Be(H$_{2}$PO$_{2}$)$_{2}$ (P4$_{1}$2$_{1}$2, No. 92) | r2SCAN+rVV10 and r2SCAN | maximum longitudinal piezoelectric coefficient e$_{33}$* 0.00 C/m² | maximum longitudinal piezoelectric strain coefficient 0.0 pC/N | largest shear component of the piezoelectric strain tensor 1.8 pC/N | absolute value of the hydrostatic piezoelectric modulus d$_{h}$ 0.0 pC/N | maximum longitudinal piezoelectric voltage coefficient 0.0 mV m/N | maximum k_t² 0.0 %
Ag$_{5}$AuF$_{8}$ (I-4, No. 82) | r2SCAN meta-GGA | maximum longitudinal piezoelectric coefficient e$_{33}$* 0.20 C/m² | maximum longitudinal piezoelectric strain coefficient 15.3 pC/N | largest shear component of the piezoelectric strain tensor 36.0 pC/N | absolute value of the hydrostatic piezoelectric modulus d$_{h}$ 0.0 pC/N | maximum longitudinal piezoelectric voltage coefficient 162 mV m/N | maximum k_t² 0.8 %
Ag$_{2}$GeTe$_{2}$Se (Cmc2$_{1}$, No. 36) | r2SCAN+rVV10 and r2SCAN | maximum longitudinal piezoelectric coefficient e$_{33}$* 0.26 C/m² | maximum longitudinal piezoelectric strain coefficient 3.9 pC/N | largest shear component of the piezoelectric strain tensor 8.6 pC/N | absolute value of the hydrostatic piezoelectric modulus d$_{h}$ 3.2 pC/N | maximum longitudinal piezoelectric voltage coefficient 23.8 mV m/N | maximum k_t² 0.6 %
Zn2SiO4 (I-42m) | r2SCAN meta-GGA | maximum longitudinal piezoelectric coefficient e$_{33}$* 0.54 C/m² | maximum longitudinal piezoelectric strain coefficient 5.2 pC/N | largest shear component of the piezoelectric strain tensor 11.9 pC/N | absolute value of the hydrostatic piezoelectric modulus d$_{h}$ 0.0 pC/N | maximum longitudinal piezoelectric voltage coefficient 84.0 mV m/N | maximum k_t² 2.7 %
SrTiIrO$_{6}$ (P312, No. 149) | r2SCAN and HSE06 | maximum longitudinal piezoelectric coefficient e$_{33}$* 0.55 C/m² | maximum longitudinal piezoelectric strain coefficient 5.4 pC/N | largest shear component of the piezoelectric strain tensor 10.8 pC/N | absolute value of the hydrostatic piezoelectric modulus d$_{h}$ 0.0 pC/N | maximum longitudinal piezoelectric voltage coefficient 16.9 mV m/N | maximum k_t² 0.5 %
clinohedrite (CaZnSiO$_{4}$·H$_{2}$O) | r2SCAN meta-GGA | maximum longitudinal piezoelectric coefficient e$_{33}$* 0.47 C/m² | maximum longitudinal piezoelectric strain coefficient 3.8 pC/N | largest shear component of the piezoelectric strain tensor 5.5 pC/N | absolute value of the hydrostatic piezoelectric modulus d$_{h}$ 2.3 pC/N | maximum longitudinal piezoelectric voltage coefficient 54.6 mV m/N | maximum k_t² 2.3 %
Ba$_{2}$Nb$_{2}$O$_{7}$ (Cmc2$_{1}$, No. 36) | r2SCAN meta-GGA | maximum longitudinal piezoelectric coefficient e$_{33}$* 5.33 C/m² | maximum longitudinal piezoelectric strain coefficient 69.4 pC/N | largest shear component of the piezoelectric strain tensor 72.9 pC/N | absolute value of the hydrostatic piezoelectric modulus d$_{h}$ 59.7 pC/N | maximum longitudinal piezoelectric voltage coefficient 132 mV m/N | maximum k_t² 38.4 %
CdZnS2 (Pmc21) | r2SCAN meta-GGA | maximum longitudinal piezoelectric coefficient e$_{33}$* 0.33 C/m² | maximum longitudinal piezoelectric strain coefficient 4.9 pC/N | largest shear component of the piezoelectric strain tensor 8.6 pC/N | absolute value of the hydrostatic piezoelectric modulus d$_{h}$ 0.7 pC/N | maximum longitudinal piezoelectric voltage coefficient 59.0 mV m/N | maximum k_t² 1.1 %